DFT results

We ran MACE-MPA-0 (machine-learned potential) on KRb2Ag3O6 (space group C2/m) (C2/m order with 67% unlike pairs) and found that its bulk modulus is 39 GPa.
We ran HSE06 on LaAlSe2 (space group Cm) (at 3 GPa) (remark: doubtful) and found that its theoretical band gap is 0.78 eV.
When potassium samarium oxide (KSmO2) (space group R-3m, #166) (+2.25% uniaxial strain along [11-20], other dimensions held) is calculated with PBEsol, the density of states within about 0.2 eV of the Fermi level is 1.600 states/eV per atom, the mean Fermi velocity is 0.510 10⁵ m/s, the spin polarisation near the Fermi level is 100 %, the largest spin moment on one atom is 5.036 μB, the energy relative to the unstrained cell is 3.981 meV/atom and the uniaxial stress, positive in tension is 3.538 GPa.
When PdRu8 intermetallic (space group I4/mmm, #139) is calculated with HSE06, the theoretical band gap is 0.00 eV.
When W2O5 (space group C2/c) (-1% biaxial strain in the (001) plane) is calculated with AM05, the density of states within about 0.4 eV of the Fermi level is 0.302 states/eV per atom, the energy relative to the unstrained cell is 2.365 meV/atom and the mean in-plane stress, positive in tension is -3.261 GPa.
We ran AM05 on NbMo intermetallic (space group Pm-3m, #221) (-3% uniaxial strain along [110]) and found that its volume is 16.1 Å³/atom.
When hafnium zirconium carbide (HfZr2C2) (space group Immm, #71) is calculated with PBEsol, the density of states within about 0.2 eV of the Fermi level is 0.433 states/eV per atom, the shear modulus (Hill average) is 116.2 GPa, the Young's modulus (Hill average) is 285.5 GPa, the Poisson's ratio (Hill average) is 0.228, the longitudinal speed of sound in a polycrystal is 6.232 km/s and the transverse speed of sound in a polycrystal is 3.697 km/s.
We ran PBEsol on Ba4Sn2Sb5 (space group P2/m) and found that its density of states within about 0.4 eV of the Fermi level is 0.448 states/eV per atom.
We ran PBEsol on RuAgPtNiAl4 (space group Pmmm, #47) (remark: without LO-TO splitting) and found that its top optical phonon is 410 cm-1.
When a two-dimensional crystal of indium telluride (InTe) (on the lattice of InSe) is calculated with r²SCAN, the electron affinity is 3.62 eV.
We ran LDA on CoOF (space group P41212) (remark: not the ground state) and found that its net moment is 0.65 μB/atom.
When hafnium platinum phosphide (HfPt2P2) (space group P-3m1, #164) is calculated with r2SCAN+rVV10, the density of states within about 0.2 eV of the Fermi level is 0.442 states/eV per atom.